Calculated properties

According to r²SCAN+rVV10 shifted to the HSE06 gap, C₁₀H₈Cu₃I₃N₂S in #2 has a refractive index n (λ → ∞) of 2.14, a high-frequency relative permittivity of 4.59, an index of refraction at 589 nm of 2.44, an optical anisotropy Δn in the long-wavelength limit of 0.332, a birefringence at 589 nm of 0.671 and an E_onset (direct absorption, α = 1/μm) of 2.17 eV.
At the r²SCAN+rVV10 shifted to the HSE06 gap level, C₆H₁₄N₂O₁₀ in #2 shows a refractive index n (λ → ∞) of 1.61, a high-frequency relative permittivity of 2.60, an index of refraction at 589 nm of 1.63, an optical anisotropy Δn in the long-wavelength limit of 0.169, a birefringence at 589 nm of 0.186 and a Vd of 45.
At the r²SCAN+rVV10 shifted to the HSE06 gap level, Cs2PdSb2 in Cmcm shows a refractive index n (λ → ∞) of 3.01, a high-frequency relative permittivity of 9.08, an index of refraction at 589 nm of 3.12, an optical anisotropy Δn in the long-wavelength limit of 0.187, a birefringence at 589 nm of 0.423 and an E_onset (direct absorption, α = 1/μm) of 1.47 eV.
According to r²SCAN+rVV10 shifted to the HSE06 gap, C₁₅H₁₆O₃S in #7 has a refractive index n (λ → ∞) of 1.79, a high-frequency relative permittivity of 3.22, an index of refraction at 589 nm of 1.84, an optical anisotropy Δn in the long-wavelength limit of 0.318, a birefringence at 589 nm of 0.366 and a Vd of 22.
At the r²SCAN+rVV10 shifted to the HSE06 gap level, C14H8S2 in P21/c shows a refractive index n (λ → ∞) of 2.03, a high-frequency relative permittivity of 4.14, an index of refraction at 589 nm of 2.16, an optical anisotropy Δn in the long-wavelength limit of 0.626, a birefringence at 589 nm of 0.774 and a Vd of 10.
According to r²SCAN+U+rVV10 shifted to the HSE06 gap, KHg₂MnCl₈ in #2 has a refractive index n (λ → ∞) of 1.98, a high-frequency relative permittivity of 3.90, an index of refraction at 589 nm of 2.11, an optical anisotropy Δn in the long-wavelength limit of 0.186, a birefringence at 589 nm of 0.276 and an E_onset (direct absorption, α = 1/μm) of 2.34 eV.
According to r²SCAN shifted to the HSE06 gap, K₃SbO₄ in #13 has a refractive index n (λ → ∞) of 1.73, a high-frequency relative permittivity of 3.01, an index of refraction at 589 nm of 1.76, an optical anisotropy Δn in the long-wavelength limit of 0.031, a birefringence at 589 nm of 0.036 and a Vd of 34.
According to r²SCAN+rVV10 shifted to the HSE06 gap, NpSb₂O₆ in #12 has a refractive index n (λ → ∞) of 2.26, a high-frequency relative permittivity of 5.10, an index of refraction at 589 nm of 2.41, an optical anisotropy Δn in the long-wavelength limit of 0.163, a birefringence at 589 nm of 0.213 and an E_onset (direct absorption, α = 1/μm) of 2.51 eV.